Calculated properties

formula & symmetry & system & theory & adsorption energy of OH by HSE06+D4 [eV] \\
\hline
(0001)-oriented LuAu3O6 surface & P-3m1, No. 164 & slab: large & the study of adsorption in HSE06+D4 (starting from r2SCAN's structures) & 2.31 \\
(10-14)-oriented magnesium hafnate surface & R-3, No. 148 & slab: large & the study of adsorption in HSE06+D4 (starting from r2SCAN's structures) & 1.51 \\